rVV10 run on YAt3 (space group Cmcm, orthorhombic) (remark: without LO-TO splitting) finished: top zone-centre optical mode = 158 cm^-1